At the DFT-HSE06 level, Ir2NiSn (space group P4/mmm) shows a density of states within about 0.2 eV of the Fermi level of 0.500 states/eV per atom and a mean Fermi velocity of 4.266 10⁵ m/s.
According to r2SCAN-L, orthorhombic Ca4RhGa3 intermetallic (space group Pmm2) has a density of states within about 0.2 eV of the Fermi level of 0.594 states/eV per atom.
According to r2SCAN+rVV10, tetragonal Ta5WTi4 intermetallic (space group P4/mmm) (pressure: 3 GPa) has a density of states within about 0.2 eV of the Fermi level of 1.664 states/eV per atom.
According to v2-sregTM, HfSnS3Se (space group Cm) (-2.4% uniaxial strain along [010]) has a density of states within about 0.2 eV of the Fermi level of 0.098 states/eV per atom.
According to vdW-DF-cx, trigonal MgLaNi2Sn2 intermetallic (space group P-3m1) has a density of states within about 0.2 eV of the Fermi level of 0.641 states/eV per atom.
According to DFT-PBEsol, tetragonal Ti2TaCo intermetallic (space group I4/mmm) has a density of states within about 0.2 eV of the Fermi level of 0.895 states/eV per atom.
According to AM05, monoclinic Ba5Hg intermetallic (space group C2/m) has a density of states within about 0.2 eV of the Fermi level of 1.305 states/eV per atom.
At the r2SCAN+SOC level, monoclinic platinum vanadium sulfide PtV2S6 (space group C2/m) shows a density of states within about 0.2 eV of the Fermi level of 0.171 states/eV per atom.
According to sX-LDA, hcp Ru (space group P63/mmc) (+1.6% biaxial strain in the (0001) plane) has a density of states within about 0.2 eV of the Fermi level of 0.679 states/eV per atom and a mean Fermi velocity of 8.589 10⁵ m/s.
According to DFT-HSE06, La3Fe2Ge2 (space group Immm) has a density of states within about 0.2 eV of the Fermi level of 0.457 states/eV per atom.
At the DFT (LDA) level, trigonal Ta2HfS2Se4 (space group P3m1) shows a density of states within about 0.2 eV of the Fermi level of 0.599 states/eV per atom.
At the SCAN level, TaMo2S4 (space group C2/m) shows a density of states within about 0.2 eV of the Fermi level of 0.302 states/eV per atom.
At the DFT-HSE06 level, Y3RuSn3Ge2 (space group P-62m) (+1.5% uniaxial strain along [1-100]) shows a density of states within about 0.2 eV of the Fermi level of 0.393 states/eV per atom, an energy relative to the unstrained cell of -1.548 meV/atom and a uniaxial stress, positive in tension of -0.878 GPa.
At the DFT-HSE06 level, hexagonal MoNi3 intermetallic (space group P63/mmc) shows a density of states within about 0.2 eV of the Fermi level of 0.651 states/eV per atom.
At the HSE12 level, Ru7Co (space group Fm-3m) (+1.6% biaxial strain in the (001) plane) shows a density of states within about 0.2 eV of the Fermi level of 0.744 states/eV per atom, an energy relative to the unstrained cell of 12.05 meV/atom and a mean in-plane stress, positive in tension of 9.124 GPa.
According to DFT (LDA), trigonal SnPt2S2Se4 (space group P3m1) has a density of states within about 0.2 eV of the Fermi level of 0.116 states/eV per atom.
At the DFT-HSE06 level, Zr4ZnC2Bi (space group P-6m2) shows a density of states within about 0.2 eV of the Fermi level of 0.378 states/eV per atom.
According to N12, Sc2InS (space group R3m) (+1.12% shear strain between [0001] and [1-100]) has a density of states within about 0.2 eV of the Fermi level of 0.557 states/eV per atom, a mean Fermi velocity of 3.481 10⁵ m/s, an energy relative to the unstrained cell of 0.451 meV/atom and a shear stress of 0.652 GPa.
At the r2SCAN+D4 level, Mg2ZnAl (space group P63/mmc) (remark: doubtful) shows a density of states within about 0.2 eV of the Fermi level of 0.299 states/eV per atom.
According to DFT-PBEsol, Ti2S3 (space group R-3) (+3% uniaxial strain along [11-20]) has a density of states within about 0.2 eV of the Fermi level of 0.593 states/eV per atom, an energy relative to the unstrained cell of 6.761 meV/atom and a uniaxial stress, positive in tension of 4.079 GPa.
At the SCAN+rVV10 level, cubic perovskite BaNbO3 (+0.5% (111) biaxial strain) shows a density of states within about 0.2 eV of the Fermi level of 0.251 states/eV per atom, an energy relative to the unstrained cell of 0.593 meV/atom and a mean in-plane stress, positive in tension of 1.592 GPa.
According to DFT (LDA), tetragonal molybdenum vanadium silicide Mo2VSi2 (space group P4/mbm) (-1.2% (001) biaxial strain) has a density of states within about 0.2 eV of the Fermi level of 0.853 states/eV per atom.
According to DFT-PBEsol, Mo5CoPd3Pt (space group Pmm2) (on the lattice of Cu5CoPd3Pt) has a density of states within about 0.2 eV of the Fermi level of 0.922 states/eV per atom, a spin polarisation near the Fermi level of 1.27 % and a largest spin moment on one atom of 0.145 μB.
At the DFT-PBEsol level, Ti2TaV3C4 (space group P-3m1) shows a density of states within about 0.2 eV of the Fermi level of 0.534 states/eV per atom, a spin polarisation near the Fermi level of 6.51 % and a largest spin moment on one atom of 0.518 μB.